First-principles data

| Formula | Space group | System | Theory | Remark | Result |
|---|---|---|---|---|---|
| initially clean Ag(100) after adsorption of 18.1 Br atoms per nm² | - | 1.33 nm² supercell | r2SCAN+rVV10 | a rebuilt layer, which a real surface needn't reach; from a provisional projection | initial mean ICOHP of intact Ag–Ag backbonds, surface Ag later bonded to 2 added Br -0.61 eV; mean ICOHP per intact Ag–Ag back bond in the modified surface, surface Ag carrying 2 added Br -0.59 eV |
| alpha-Pt2Si | - | - | GGA-PBEsol | not checked against measurements | ballistic conductance per unit area across the (001) plane 0.996 ×10¹⁵ S/m²; ballistic conductance per unit area across the (100) plane 0.500 ×10¹⁵ S/m²; ballistic conductance per unit area across the (110) plane 0.544 ×10¹⁵ S/m²; ballistic conductance per unit area across the (101) plane 0.703 ×10¹⁵ S/m²; ballistic conductance per unit area across the (111) plane 0.630 ×10¹⁵ S/m²; average Sharvin conductance per unit area over all plane orientations 0.697 ×10¹⁵ S/m² |
| RuSi | Pm-3m | free-standing 0.93 nm diameter [100] nanowire, 16 atoms per repeat, as Ru8Si8 | r²SCAN | magnetic here, unlike the bulk, perhaps spuriously; functionals differ widely on its moments; its moments gain little, and may vanish with more k-points | electronic density of states at the Fermi energy, N(E_F) 0.525 states/(eV atom) |
| diamond-cubic Ge | Fd-3m | Si on Ge's site next to interstitial O, at the measured lattice, charge 0, atom: Ge with 1 O at 1.79 Å and 3 Ge at 2.42 Å, 1.8 Å from the defect | r2SCAN ΔSCF | such values missed their lab check; one k-point can split like atoms by about 0.3 eV; it made Ge-O's shifts about four times too small | Ge 2p core-level shift relative to the perfect crystal 0.37 eV |
| Ru | P6_3/mmc | unsupported (10-10) film with a thickness of 1.88 nm, made, slab of 16 atomic layers cleaved to leave Ru 0.78 Å above the underlying plane on each face | PBEsol on rescaled r2SCAN geometries | not checked against measurements | excess energy with respect to bulk at 0 K 0.304 eV/atom; effective surface energy γ_eff at 0 K (excess energy per nominal area) 3.42 J m-2 |
| 3C-GaP | - | point defect O_P, lowest-energy structure taken separately for each charge | HSE | a charge isn't stable at this strain; not checked against measurements | ΔE_f at -2% biaxial strain in the (001) plane, lowest-energy defect orientation, q = 0 -200 meV; ΔE_f at +2% biaxial strain in the (001) plane, lowest-energy defect orientation, q = 0 128 meV |
| amorphous SiO2 with 4.1 OH per nm² | - | reaction Ru(PhEt)(Et-chd) → Ru(PhEt)* + Et-chd (Ru(PhEt)(Et-chd) = (1-ethyl-1,4-cyclohexadiene)(ethylbenzene)ruthenium) at a full inhibitor layer of bis(dimethylamino)dimethylsilane (bound by SiMe2(NMe2)2 + H* → SiC4H12N* + C2H7N; 2.1 per nm²), 1.45 nm² cell, gas at 10 Pa | transition-state theory on r2SCAN+rVV10 | not checked against measurements; from a constrained structure, not a true saddle; one patch of a glass that a learned potential made; the slab has a lower form; the true top may be higher; with estimated vibrations | Arrhenius parameter E_a for the rate constant from the adsorbed state at 250 °C 2.94 eV; log10 A (s⁻¹), reaction from the adsorbed state, 250 °C 13.1; log10 of the surface reaction rate constant relative to the adsorbed state, k in s⁻¹, T = 250 °C -15.3; base-10 logarithm of the reactive sticking coefficient, 250 °C -27.2 |
| Pca2_1 HfO2 (101) slab in vacuum (4 cation layers) | - | polarization along the c axis, (1×2) surface cell, 1 O²⁻ added to the positive side and 1 removed from the negative side per 73 Å² | r2SCAN+rVV10 | not checked against measurements | polymorph energy of the bulk from which the slab was cut, measured from the monoclinic (P21/c) bulk 44.8 meV per cation |